Simulation summary

AlPd5Te (space group No. 123) by DFT (r2SCAN) -> density 9.75 g/cm³, energy relative to competing phases 13 meV per atom, atomisation energy per atom 4.27 eV per atom, N(EF) 0.46 per eV per atom